DFT results

formula, space group, case, functional, result, expt.
Cu₃ScS₃, R3̄, -, DFT-HSE06, calculated energy gap 1.95 eV, "Cu3ScS3 (trigonal, P-3): band gap 1.86 eV (thermal gap from conductivity)"
rock-salt neodymium antimonide, -, -, DFT-r2SCAN, "r2SCAN plasma frequency 2.17 eV; r2SCAN square-wire resistivity ρ (w = 8 nm, T = 300 K) 94.1 micro-ohm cm; electrical resistivity due to phonon scattering at 77 K, calculated with Ziman's formula and the r2SCAN functional 4.78 micro-ohm cm; Drude mean free time of electrons at 300 K from the r2SCAN functional 38.0 fs; r2SCAN phonon-limited TCR at 300 K 0.353 % per K; ratio of the largest to the smallest principal resistivity calculated with r2SCAN 1.00", -
Cu₂GaAlS₄, I4̄, -, DFT-HSE06, calculated E_g (direct) 2.65 eV, -
Y₂SnTe₄, C2/m, -, DFT-HSE06, calculated energy gap 0.87 eV, -
LaPt2Si2, P4/nmm, (111) surface, DFT-r2SCAN, E_vac − E_F 3.92 eV, -
alpha-molybdenum disilicide(1 0 1) surface, I4/mmm, -, r²SCAN+rVV10, surface energy σ 2.62 J m-2, -
CuMnVO₄, Cmcm, -, Boltzmann equation in the hybrid HSE06, average frequency-normalised phonon broadening at 300 K at the HSE06 level 19.3 %, -
Hf₃OsCu₂(101̄2) surface, P3̄m1, -, DFT-r2SCAN, surface energy σ 2.00 J m-2, -